- dimerized Si(100) (2×1) fully covered by OH/H pairs, one per dimer, with the OH groups in line along one side of the row, Cl atom (in Cl2MoO2; bonded to Mo; accepting an H bond from O; one of 2 alike) of reacted MoO2Cl2 (inserted into a surface Si-Si bond), areal coverage of 0.85 per square nanometer: PBEsol ΔSCF on r²SCAN+rVV10 geometries (remark: its lab check passed, but had no case like this; other products may be lower; less sure, as electrons probably drifted into a level that the hole pulls down) Cl 2p3/2 binding energy (referenced to the vacuum level of the adsorbate-free surface, calibrated to one measured line) 202.88 eV
- anatase TiO2 with 1 Zr for Ti in 8 formula units, (001) film at +2% biaxial strain, space group P2, the ideal anatase cell's axes a ≤ b, single domain at 0 K and fixed strain: r²SCAN+rVV10 with PBEsol's Born charges and ε∞ (remark: this method missed its lab check; the cell is polar, so this may be a frozen ferroelectric's response) min. principal dielectric constant (static) 28.2, intermediate principal static relative permittivity 75.6, highest principal value of the static permittivity tensor 91.4
- gas-phase reaction BH2(NMe2) → BH(NMe2) + H: ωB97M-V//PBE0-D3(BJ) (remark: not checked against measurements) BDE at 298 K 450.3 kJ/mol, reaction Gibbs energy, Δ$_r$G, at T = 298 K and p = 1 bar 413 kJ/mol, reaction Gibbs energy, Δ$_r$G, at T = 500 K and p = 1 bar 387 kJ/mol, reaction Gibbs energy, Δ$_r$G, at T = 700 K and p = 1 bar 360 kJ/mol
- clean copper (111) surface, reaction SiMe2(nOct)(NMe2) → SiMe2(nOct)* + NMe2* (SiMe2(nOct)(NMe2) = (dimethylamino)dimethyl(octyl)silane), 1.48 nm² supercell: r²SCAN+rVV10 (remark: crowded by its periodic images) d$_{TS}$(Si–N) of the bond cleaved in the reaction 2.53 Å, lower bound on the imaginary frequency along the reaction coordinate at the transition state 157 cm^-1
- bare NiSi(010), in the setting Pnma, whose b is the shortest axis, C atom (bonded to H and 2 C, and to Ni of the surface) of intact adsorbed acetylacetone (enol), coverage 0.89 per nm²: PBEsol ΔSCF on r²SCAN+rVV10 geometries (remark: not checked against measurements; the thin slab distorts; the surface is metastable, as it has a lower form) core-level C 1s binding-energy shift (relative to C bonded to H and 2 C in gaseous Hacac, after adding the adsorbate-free surface's work function) -0.72 eV
- C on Si's site near the interface of nitrided SiO2 on 4H-SiC(11-20), 0.9 Å into the 4H-SiC from interface 2, at a site bonded to 1 C + 2 N + 1 O: hybrid DFT (HSE06) (remark: one site in one model; this method missed its lab check) Fermi contact term of the C-13 hyperfine interaction on the highest-spin-density atom, charge state +1 83.8 MHz
- a-InGaZnO$_4$ with surface OH (rearranged structure) after OH → F exchange at 0.9 sites/nm², reaction OH(surface) + HF(g) → F(surface) + H2O(g), 1.16 nm² surface cell: HSE06//r²SCAN+rVV10 (remark: not checked against measurements; one patch of a glass that a learned potential made) average reaction energy from zero to this coverage -0.44 eV
- Cr–Ag pair (neutral atoms, isolated), pair energy minus the sum of the isolated-atom energies, lowest state found: scalar-relativistic MP2 (remark: not checked against measurements) interaction energy at a separation of 0.3 Å 7398.9 eV, interaction energy at a separation of 0.35 Å 4972.2 eV, interaction energy at a separation of 0.4 Å 3469.5 eV, interaction energy at a separation of 0.45 Å 2493.6 eV, interaction energy at a separation of 0.5 Å 1842.5 eV, interaction energy at a separation of 0.6 Å 1018.1 eV